First-principles data

When the manganese gallium nitride Mn3GaN in #221 is calculated with BEEF-vdW, the magnetic moment is 0.6 μB per atom.
We ran MACE-MPA-0 (machine-learned potential) on the Ta-Pd-Ag compound Ta2Pd3Ag in #99 (remark: without LO-TO splitting) and found that its highest zone-center phonon is 194 cm⁻¹.
We ran LAK on Hf2TiSe6 in C2/m and found that its calculated smallest direct gap is 0.437 eV.
We ran EAM (force field) on delta-Al3Pd2 (+2% equibiaxial strain in (11-20), other strain components zero) (remark: without LO-TO splitting) and found that its highest zone-center phonon is 282 cm⁻¹.
We ran HSE12s on Zr2S3Te in #156 and found that its calculated band gap is 0.0 eV.
When the sodium copper fluoride NaCuF2 in #194 is calculated with PET-MAD-S 1.6 (machine-learned potential), the elastic constant C11 is 98.48 GPa, the elastic constant C12 is 60.16 GPa, the elastic constant C13 is 59.33 GPa, the elastic constant C33 is 117.0 GPa and the elastic constant C44 is -53.88 GPa.
We ran PET-MAD-S 1.6 (machine-learned potential) on Au8SF6 in R-3 and found that its volume is 16 Å³ per atom.
When HgZn4S4Se in Imm2 is calculated with HISS+SOC, the calculated band gap is 2.5 eV.
When the yttrium titanium niobium silicide Y2TiNbSi2 in #115 is calculated with PBEsol (remark: doubtful: two programs disagree under PBEsol), the magnetic moment is 0.1 μB per atom.
When the Zr-Fe-Rh-Ga compound ZrFeRhGa in #216 (at p = 9 GPa) is calculated with HSE06, the calculated smallest direct gap is 0.875 eV.
When HfSeTe in #156 (at p = 3 GPa) is calculated with rVV10, the lowest optical phonon at the zone centre (negative if imaginary) is 24.21 cm⁻¹.
We ran r2SCAN on AgAlS2 in P3m1 (+1.12% shear strain between [0001] and [11-20]) and found that its energy relative to the unstrained cell is 0.154 meV/atom and its shear stress is 0.251 GPa.
We ran PET-OMAD-S (machine-learned potential) on the barium thallium telluride BaTl2Te4 in #66 and found that its bulk modulus is 21 GPa.
When the magnesium lanthanum tin oxide MgLa2SnO6 in #148 is calculated with HSE06, the calculated smallest direct gap is 6.165 eV.
We ran BLYP+D3 on Ga3Cd3Te2SeI3 in #157 and found that its volume is 34 Å³ per atom.
When the barium lutetium oxide Ba3Lu2O7 in #139 is calculated with r²SCAN+SOC, the volume is 17 Å³ per atom.
When the Sc-Pd-Pt-Bi compound Sc4Pd3PtBi4 in #215 is calculated with HSE06, the volume is 22 Å³ per atom.
When Pt5Al3 in Cmmm is calculated with PET-OMAD-S (machine-learned potential) (remark: without LO-TO splitting), the highest zone-center phonon is 366 cm⁻¹.
When the potassium sodium silver oxide K4Na3AgO4 in #121 is calculated with r2SCAN, the formation energy is -1.1 eV per atom.
We ran HISS on the strontium zinc silicide SrZn3Si in #107 (remark: doubtful) and found that its density of states within about 0.2 eV of the Fermi level is 0.231 states/eV per atom.
We ran r2SCAN on RuTiCN in #164 and found that its volume is 10 Å³ per atom.
When NbCoRuSi2 in I-4m2 is calculated with WC, the calculated band gap is 0.0 eV.
When the Nb-W-Mo compound Nb3W2Mo4 in #164 is calculated with MACE-MPA-0 (machine-learned potential), the formation energy is -0.1 eV per atom.
We ran PET-OMat-S (machine-learned potential) on the V-Mo-Au compound V3Mo3Au2 in #155 (remark: without LO-TO splitting) and found that its highest zone-center phonon is 248 cm⁻¹.